First-principles data

r2SCAN+rVV10 gives CrSeBr [I4$_{1}$md, #109] a volumetric mass density of 5.09 g/cm³, an energy relative to the most stable decomposition products of 7 meV atom⁻¹ and a cohesive energy of 3.59 eV per atom. r2SCAN+D4 predicts that HfNI [P2$_{1}$/m, #11] (orbitals: Hf I N) has a computed difference between the minimum direct gap and the fundamental band gap of the freestanding monolayer of 0.18 eV, an isolated-layer ionization energy IE (work function if metallic) of 6.01 eV, a work function difference ΔΦ between the two faces of a free-standing layer of 0.00 eV, a computed E$_{g}$(monolayer) − E$_{g}$(bulk) of 0.08 eV and an areal magnetization of an isolated monolayer of 0 μB per nm². anisotropic Eliashberg theory in PBEsol predicts that SnTa2Se4 [R-3m] has a superconducting transition temperature from anisotropic Eliashberg theory of 7.3 K. r2SCAN gives LiTbW$_{2}$O$_{8}$ [P1, #1] a volume per atom of 12.2 Å3/atom. r2SCAN gives Y$_{2}$ZnN$_{2}$S [R-3m, #166] a computed E$_{g}$ of 2.47 eV. HSE06 predicts that CuBeGaTe$_{3}$ [C222$_{1}$, #20] has an enthalpy of formation of -0.43 eV per atom. PBEsol, for the best-conducting or the mean polarisation gives Li2PtSn [F-43m] (wavelength: 633, thickness: 10) (remark: above a zero of ε1 at 2.70 eV that is too damped to count) an energy of the lowest-lying plasmon mode for the most conducting or the mean polarization of 12.77 eV. derived from harmonic phonons (r2SCAN+U, with PBEsol+U's Born charges) predicts that Li7Cr2O6F3 [P-1] has a C$_{V}$/V (r2SCAN+U, harmonic, T = 298 K) of 3.78 MJ/(m³·K). PBE gives Li$_{2}$LaAs$_{2}$ [P-3m1, #164] a net magnetic moment μ of 0.00 μ_B/atom. r2SCAN, of the electrons alone, at long wavelengths predicts that cubic double perovskite Ba$_{2}$YTaO$_{6}$ has a refractive index (RI) of 2.060 and a linear birefringence of 0.000. r2SCAN with the coupling to phonons predicts that SrTl$_{2}$ [P6$_{3}$/mmc, #194] has a r2SCAN Sommerfeld coefficient of 1.91 mJ/(mol K²). r2SCAN+rVV10 gives Tl$_{2}$I$_{3}$O$_{3}$ [Cm, #8] an enthalpy of formation of -0.54 eV per atom.